Na2ZrF6 (sodium zirconium fluoride) (P-31m), neutral vacancy on the Na sublattice, supercell size: 27 atoms
functional: DD-r2SCANH
calculated largest gap near E_F: 9.902 eV
calculated HOMO-LUMO gap: 0.000 eV
total spin magnetic moment of the cell: 1 Bohr magnetons
largest on-site spin moment: 0.181 Bohr magnetons

α-PbO2 (Pbcn), Be replacing Pb, sublattice concentration 1/8
functional: HSE
remark: doubtful: a hybrid seldom loses a moment, so this one has probably kept a false state from its start
calculated largest gap near E_F: 0.882 eV
calculated HOMO-LUMO gap: 0.882 eV
total spin magnetic moment of the cell: 0.000 Bohr magnetons
largest on-site spin moment: 0.655 Bohr magnetons
lab value: undoped PbO2 (β, P42/mnm): optical gap 1.7 eV

Pb6 S1 Se4 Te1 (P1), neutral vacancy on the Se sublattice (site 2 of 4), supercell size: 36 atoms
functional: SOGGA11
calculated largest gap near E_F: 0.262 eV
calculated HOMO-LUMO gap: 0.262 eV

La5AlSe8 (I-4), neutral La vacancy (site 2 of 2), 28-atom cell
functional: DFT-LDA
calculated largest gap near E_F: 0.615 eV
calculated HOMO-LUMO gap: 0.000 eV

Ca1 P1 S3, Ge replacing P in a sheet, sublattice concentration 1/6
functional: N12-SX
remark: doubtful: the cell's symmetry or starting geometry may have kept it from a lower structure
calculated largest gap near E_F: 2.383 eV
calculated HOMO-LUMO gap: 1.158 eV
largest on-site spin moment: 0.126 Bohr magnetons

MgSc2MoO6 (magnesium scandium molybdenum oxide) (R3), neutral native O interstitial, supercell size: 40 atoms
functional: HSE
calculated largest gap near E_F: 1.687 eV
calculated HOMO-LUMO gap: 1.585 eV
total spin magnetic moment of the cell: 6 Bohr magnetons
largest on-site spin moment: 1.205 Bohr magnetons

Ga2S2Te (I41md)
functional: GW (G₀W₀@r2SCAN)
calculated largest gap near E_F: 3.512 eV
calculated HOMO-LUMO gap: 3.512 eV

high-pressure clinoenstatite (MgSiO3) (C2/c), Fe substituting for Si, 25% Fe
functional: GGA-PBEsol
remark: doubtful
calculated largest gap near E_F: 1.720 eV
lab value: undoped MgSiO3 (enstatite, Pbca): band gap 8.8 eV (300 K, normal-incidence specular reflectance)

HgZnS2 (mercury zinc sulfide) (P-4m2), P replacing S, sublattice concentration 1/16
functional: DFT-LDA
calculated largest gap near E_F: 0.354 eV
calculated HOMO-LUMO gap: 0.000 eV

Br2 Cd1 Cl2 Rb2 (I4/mmm)
functional: DD-r2SCANH
calculated largest gap near E_F: 5.934 eV
calculated HOMO-LUMO gap: 5.934 eV

CaGeO3 wollastonite (P-1), Bi substituting for Ge (site 2 of 3), 1 in 6
functional: DFT-LDA
calculated largest gap near E_F: 2.525 eV
calculated HOMO-LUMO gap: 0.260 eV

Ga7SeN8 (Cm), close pair
functional: GW (G₀W₀@r2SCAN)
calculated largest gap near E_F: 1.879 eV
calculated HOMO-LUMO gap: 1.879 eV

Ga2SiS (I-42d), Zn substituting for Ga, 1 in 20
functional: HSE
calculated largest gap near E_F: 1.218 eV
calculated HOMO-LUMO gap: 0.392 eV
total spin magnetic moment of the cell: 1 Bohr magnetons
largest on-site spin moment: 0.142 Bohr magnetons

Cu1 P3 Si2 (Cm), Ge replacing P (next to 2 Cu and 2 Si), sublattice concentration 1/15
functional: HSE
calculated largest gap near E_F: 0.509 eV
calculated HOMO-LUMO gap: 0.000 eV

Al4 As5 In2 Sb1 (P3m1)
functional: GGA-PBEsol
calculated largest gap near E_F: 0.396 eV
calculated HOMO-LUMO gap: 0.396 eV

Sr2SbSnAs (P-1), neutral Sn vacancy, 30-atom cell
functional: HSE
calculated largest gap near E_F: 0.648 eV
calculated HOMO-LUMO gap: 0.648 eV